Simulation summary

## Ti<sub>3</sub>AlC<sub>4</sub> (titanium aluminum carbide) (Pm-3m), S<sub>i</sub>
DFT-r2SCAN results
S-induced change in net cell magnetic moment (one atom added): 0.00 μB